Simulation summary

Formula & Symmetry & Theory & Result \\
\hline
Mg$_{3}$ScAlSiO$_{8}$ & Cm & HSE06 & ρ 3.450 g/cm^3; ⟨d$_{NN}$⟩ 1.864 Å; cell parameter a 16.70 Å; unit-cell parameter b 3.126 Å; unit-cell parameter c 5.581 Å; angle β between the conventional lattice vectors a and c 96.06 degrees \\
Sn$_{2}$SiGe$_{4}$C & Pm & r²SCAN & ρ 5.344 g/cm^3; ⟨d$_{NN}$⟩ 2.258 Å; cell parameter a 6.873 Å; unit-cell parameter b 3.966 Å; unit-cell parameter c 6.907 Å; angle β between the conventional lattice vectors a and c 110.4 degrees \\
Zr6AlGaSe2 & Amm2 & r²SCAN & ρ 6.241 g/cm^3; ⟨d$_{NN}$⟩ 2.656 Å; cell parameter a 9.518 Å; unit-cell parameter b 3.504 Å; unit-cell parameter c 12.79 Å; Al–neighbour distance averaged over the 10 closest atoms 3.044 Å \\
Li$_{4}$Ba$_{2}$SrCaP$_{4}$ & C2/m & PBEsol & ρ 3.449 g/cm^3; ⟨d$_{NN}$⟩ 2.733 Å; cell parameter a 17.62 Å; unit-cell parameter b 4.400 Å; unit-cell parameter c 7.630 Å; angle β between the conventional lattice vectors a and c 115.6 degrees \\
SrCaCo4Ga2B2 & C2 & r²SCAN & ρ 5.825 g/cm^3; ⟨d$_{NN}$⟩ 2.247 Å; cell parameter a 5.824 Å; unit-cell parameter b 9.335 Å; unit-cell parameter c 6.212 Å; angle β between the conventional lattice vectors a and c 117.7 degrees \\
Nb2WSe2S4 & Cm & r2SCAN+D3(BJ) & ρ 6.017 g/cm^3; ⟨d$_{NN}$⟩ 2.455 Å; cell parameter a 15.84 Å; unit-cell parameter b 3.364 Å; unit-cell parameter c 7.261 Å; angle β between the conventional lattice vectors a and c 110.7 degrees \\
EuZn$_{2}$ & Imma & PBEsol & ρ 7.614 g/cm^3; ⟨d$_{NN}$⟩ 2.766 Å; cell parameter a 4.552 Å; unit-cell parameter b 7.316 Å; unit-cell parameter c 7.406 Å; Zn–neighbour distance averaged over the 10 closest atoms 2.971 Å \\
Nb$_{6}$Si$_{3}$S$_{3}$TeSe$_{2}$ & P31m & r2SCAN+D3(BJ) & ρ 5.669 g/cm^3; ⟨d$_{NN}$⟩ 2.533 Å; cell parameter a 6.160 Å; unit-cell parameter c 9.122 Å; Te–neighbour distance averaged over the 3 closest atoms 2.834 Å; Se–neighbour distance averaged over the 3 closest atoms 2.638 Å \\
BiInTeS2 & Pm & rVV10 & ρ 6.070 g/cm^3; ⟨d$_{NN}$⟩ 2.766 Å; cell parameter a 7.160 Å; unit-cell parameter b 4.059 Å; unit-cell parameter c 9.893 Å; angle β between the conventional lattice vectors a and c 101.1 degrees \\
Ta$_{5}$Ni & Cmmm & r²SCAN & ρ 15.84 g/cm^3; ⟨d$_{NN}$⟩ 2.728 Å; cell parameter a 4.587 Å; unit-cell parameter b 13.29 Å; unit-cell parameter c 3.313 Å; Ta–neighbour distance averaged over the 8 closest atoms 2.804 Å \\
NdAlSiGe & P3m1 & PBEsol & ρ 5.452 g/cm^3; ⟨d$_{NN}$⟩ 2.617 Å; cell parameter a 4.163 Å; unit-cell parameter c 11.04 Å; Si–neighbour distance averaged over the 3 closest atoms 2.474 Å; Ge–neighbour distance averaged over the 3 closest atoms 2.485 Å \\
Sc$_{4}$Y$_{4}$As$_{4}$Bi$_{3}$Sb & R3m & r²SCAN & ρ 6.434 g/cm^3; ⟨d$_{NN}$⟩ 2.871 Å; cell parameter a 8.287 Å; unit-cell parameter c 20.62 Å; Sb–neighbour distance averaged over the 6 closest atoms 3.025 Å; Bi–neighbour distance averaged over the 6 closest atoms 3.047 Å \\